Computed values

At the PBEsol level, HfO2: monoclinic HfO2 with 1 Ag, 2 N and 1 H added, and 3 O removed, structure 1dc69f shows an E_rel (start = 0) of -0.31 eV.
At the PBEsol level, Ge: the Ge(001) surface with 3 O and 1 P added, structure 2cc966 shows an E_rel (start = 0) of -4.88 eV.
At the PBEsol level, Si: the Si(001) surface with 3 Al and 1 O added, structure 0a61dd shows an E_rel (start = 0) of -0.38 eV.
At the r2SCAN level, MoS2: monolayer MoS2 with 2 Ni and 1 Re added, and 1 Mo and 1 S removed, structure 88ca0f shows an E_rel (start = 0) of 0.01 eV.
According to PBEsol, GaN: the GaN(10−10) surface with 1 Ga and 4 H added, structure 9d1ee0 has an E_rel (start = 0) of -0.47 eV.
At the r2SCAN level, SiO2: α-quartz with 3 C added, structure 6b2c42 shows an E_rel (start = 0) of -6.58 eV.